Computed values

Formula  Space group  System  Functional  Remark  Result
Ca2Rh5B4  Fmmm  r2SCAN structure, axes a < b < c  PBEsol + Boltzmann transport with a constant relaxation time  the same calculation in r2SCAN missed its lab check on Hall coefficients for a constant mean free path  295 K ordinary Hall coeff. (low field, B along a, − for electrons, + for holes) 4.05 ×10⁻¹⁰ m³/C; ordinary low-field Hall coefficient RH for B ∥ b at 295 K (negative for electrons) 6.68 ×10⁻¹⁰ m³/C; low-field ordinary Hall coefficient RH at 295 K for B ∥ c 4.98 ×10⁻¹⁰ m³/C; orientation-averaged normal Hall coefficient at 295 K (low field, negative for n-type conduction) 5.23 ×10⁻¹⁰ m³/C
β′-AuZn  -  r2SCAN-relaxed structure  LAK + Boltzmann transport with a constant relaxation time  the same calculation in r2SCAN missed its lab check on Hall coefficients for a constant mean free path; the lattice has imaginary phonons at 295 K in one or more functionals  ordinary RH (295 K, B → 0) 0.131 ×10⁻¹⁰ m³/C